GGA-PBE gives trigonal Ta₂W₂SSe₇ in P3m1, #156 a density of states within about 0.4 eV of the Fermi level of 0.350 states/eV per atom. revPBE gives tetragonal CrN in I4/mmm, #139 (uniaxial [001] strain of +2%, laterally clamped) (remark: doubtful) a density of states within about 0.4 eV of the Fermi level of 0.519 states/eV per atom. r²SCAN predicts that trigonal PbSi₅C₄Ge₂ in P3m1, #156 has a density of states within about 0.4 eV of the Fermi level of 0.213 states/eV per atom. GGA-PBEsol predicts that Co3Pd in Imm2 (spins alternating (100) planes) has a density of states within about 0.4 eV of the Fermi level of 1.946 states/eV per atom, a largest spin moment on one atom of 1.623 μB and an energy relative to the ferromagnetic start of 259.1 meV per Co atom. GGA-PBEsol gives Ti2GeSi3 in P2/c (-2% biaxial strain in the (001) plane) a density of states within about 0.4 eV of the Fermi level of 0.360 states/eV per atom, an energy relative to the unstrained cell of 13.11 meV/atom and a mean in-plane stress, positive in tension of -7.598 GPa. WC predicts that hexagonal VTaC₂ in P6̄, #174 (at a pressure of 20 GPa) (remark: doubtful: the average over energy may be far from the value at the Fermi level itself, and can even change the other way) has a density of states within about 0.4 eV of the Fermi level of 0.430 states/eV per atom. GGA-PBE predicts that monoclinic Ni₈SiGe₇ in Pm, #6 (+2.4% (001) biaxial strain) (remark: doubtful: the average over energy may be far from the value at the Fermi level itself, and can even change the other way) has a density of states within about 0.4 eV of the Fermi level of 0.296 states/eV per atom. LDA predicts that monoclinic W₃NbSe₃Te₅ in Pm, #6 has a density of states within about 0.4 eV of the Fermi level of 0.350 states/eV per atom. LDA gives MgCr4S8 in R3m (+1.5% uniaxial strain along [11-20]) (remark: doubtful: the average over energy may be far from the value at the Fermi level itself, and can even change the other way) a density of states within about 0.4 eV of the Fermi level of 0.402 states/eV per atom. LDA predicts that γ′-Fe₄C (ISPIN = 1) has a density of states within about 0.4 eV of the Fermi level of 2.078 states/eV per atom. r²SCAN gives orthorhombic Fe₃CoPt₃Ni₅ in Pmmm, #47 (applied [001]–[100] shear of +2.25%) a density of states within about 0.4 eV of the Fermi level of 0.539 states/eV per atom, a spin polarisation near the Fermi level of -45.50 % and a largest spin moment on one atom of 3.304 μB. LDA+U predicts that V2WMoTe8 in P-6m2 has a density of states within about 0.4 eV of the Fermi level of 0.385 states/eV per atom, a spin polarisation near the Fermi level of 13.69 % and a largest spin moment on one atom of 1.821 μB. SCAN predicts that Mo10Ge3Si3 in Fmm2 (-3.6% uniaxial strain along [100]) has a density of states within about 0.4 eV of the Fermi level of 0.548 states/eV per atom. GFN1-xTB (tight binding) gives TiMo3S4Se4 in Pmm2 (+3% biaxial strain in the (010) plane, other dimensions held) (remark: doubtful: it relaxed to a cell whose proportions differ from the given one's by over 8%) a density of states within about 0.4 eV of the Fermi level of 0.415 states/eV per atom, an energy relative to the unstrained cell of 6.393 meV/atom and a mean in-plane stress, positive in tension of 4.220 GPa. GGA-PBEsol gives NbVN2 in P-6 (+3% biaxial strain in the (0001) plane) a density of states within about 0.4 eV of the Fermi level of 0.217 states/eV per atom, an energy relative to the unstrained cell of 39.34 meV/atom and a mean in-plane stress, positive in tension of 20.80 GPa. GGA-PBE predicts that MnFe2Ni9 in Cmmm (-1.5% biaxial strain in the (100) plane) has a density of states within about 0.4 eV of the Fermi level of 0.794 states/eV per atom, a spin polarisation near the Fermi level of -32.48 % and a largest spin moment on one atom of 3.141 μB.